Compound  Space group  Case  Functional  Remark  Result
K2ZnTe2  #15  neutral zinc vacancy defect (v_{Zn}), 30-atom cell  vdW-DF-C09  doubtful: the moment doesn't fit the electron count, so bands are partly filled on this k-mesh  total spin magnetic moment of the cell 1.862 μ_B; maximum local spin moment 0.416 μ_B
Cr3Rh4  #12  (100) surface, 8.2 Å film  DFT (PBEsol)  doubtful  mean density of states in a window of roughly ±0.2 eV centred on EF 1.197 states/eV per atom; spin polarisation near the Fermi level 7.05 %; maximum local spin moment 1.939 μ_B